Simulation summary

Formula; Space group; Case; Functional; Result
Y2CrO6(110) surface; C2/c, No. 15; top layer O (out of 4 O), then O, Cr, O, 3 O (out of 4 O) and Y; r2SCAN; shift of the outer O atoms toward the vacuum, relative to the slab midplane 0.16 Å
Ca4GaNbO8(10-2) surface; P21/c, No. 14; top layer Ca, then O; r2SCAN; shift of the outer Ca atoms toward the vacuum, relative to the slab midplane -0.26 Å
Ru2Zn3Sn2; Pnma; (101) surface, ending in Zn over Ru; r2SCAN; shift of the outer Zn atoms toward the vacuum, relative to the slab midplane -0.51 Å
Cu2CdSiSe2S2(101) surface; C2, No. 5; top layer Cu2CdSiSe2S2, then Cu2CdSiSe2S2; r2SCAN; "shift of the outer Cu atoms toward the vacuum, relative to the slab midplane -0.56 Å; shift of the outer Cd atoms toward the vacuum, relative to the slab midplane -0.49 Å; shift of the outer Si atoms toward the vacuum, relative to the slab midplane -0.65 Å"
Zr2N2Se(0001) surface; P63/mmc, No. 194; top layer a half-occupied layer of Se, then Zr; r2SCAN; shift of the outer Se atoms toward the vacuum, relative to the slab midplane -0.14 Å
Bi4MnS7(010) surface; C2/m, No. 12; top layer Bi4MnS7, then Bi4MnS7; r2SCAN; shift of the outer Mn atoms toward the vacuum, relative to the slab midplane -0.59 Å
ordered Mg0.5Zn0.5Te(101) surface; I-42d, No. 122; top layer a half-occupied layer of Te, then Mg; r2SCAN+rVV10; shift of the outer Te atoms toward the vacuum, relative to the slab midplane 0.07 Å
BaCaZnP2(010) surface; Cmc21, No. 36; top layer Ba, then P; r2SCAN+rVV10; shift of the outer Ba atoms toward the vacuum, relative to the slab midplane -0.20 Å